DFT results

D03 Fe3Ga / PBEsol+DMFT at 600 K with a fixed double counting, paramagnetic / gap in the paramagnetic DMFT spectral function: 0.0 eV / largest instantaneous local magnetic moment along one axis from DMFT: 2.63 μ_B / largest PM-state long-lived site magnetic moment along one axis calculated with DMFT: 2.35 μ_B
ErPbH (1 1 1) surface in P4/nmm, #129 / r2SCAN+rVV10 / workfunction: 3.00 eV